K2TlNpCl6 (space group P21/c)
functional: r2SCAN+U
mean K Bader volume: 22.7 Å^3
mean Tl Bader volume: 32.8 Å^3
mean Np Bader volume: 21.1 Å^3
mean Cl Bader volume: 37.2 Å^3

MnAl(HPO4)2(OH)·6H2O (space group P-1)
functional: r2SCAN+U+rVV10
mean Mn Bader volume: 10.1 Å^3
mean Al Bader volume: 3.1 Å^3
mean H Bader volume: 1.7 Å^3
mean P Bader volume: 2.8 Å^3
mean O Bader volume: 16.1 Å^3

WPd9Cu2 (space group P4/mmm)
functional: DFT-r2SCAN
mean W Bader volume: 13.5 Å^3
mean Pd Bader volume: 15.2 Å^3
mean Cu Bader volume: 11.5 Å^3

Y3Zn2Al9 (space group Immm)
functional: DFT-r2SCAN
mean Y Bader volume: 16.6 Å^3
mean Zn Bader volume: 20.5 Å^3
mean Al Bader volume: 19.3 Å^3